We ran r²SCAN on r²SCAN+rVV10 geometries on an isolated slab with 5 metal-atom layers built from bulk ferroelectric Pca21 HfO2 in the (011) orientation (polar c axis, bare surfaces) (remark: not checked against measurements) and found that its energy of the parent bulk crystal relative to the bulk monoclinic (P21/c) phase is 61.7 meV per cation and its vacuum level offset ΔE_vac (positive polar face minus negative polar face) is -1.55 eV.

When an isolated slab with 5 metal-atom layers built from bulk ferroelectric Pca21 ZrO2 in the (111) orientation (polar axis [001], 4 added O (peroxo) per side per 46 Å² cell) is calculated with r²SCAN+rVV10 (remark: not checked against measurements), the energy of the parent bulk crystal relative to the bulk monoclinic (P21/c) phase is 34.8 meV per cation, the vacuum level offset ΔE_vac (positive polar face minus negative polar face) is -1.22 eV and the change in ionization potential relative to the bare film (from the bulk VBM, averaged over both surfaces) is 0.52 eV.

We ran HSE06 on r²SCAN+rVV10 geometries on a free-standing (110) film of 6 cation layers cut from tetragonal (P42/nmc) Hf0.5Zr0.5O2 (indexed on a 3.6 × 3.6 × 5.2 Å cell, Hf and Zr in alternate planes, with 1 × (O added as a peroxide) on each face per 26 Å² cell) (remark: not checked against measurements) and found that its energy of the parent bulk crystal relative to the bulk monoclinic (P21/c) phase is 124.8 meV per cation.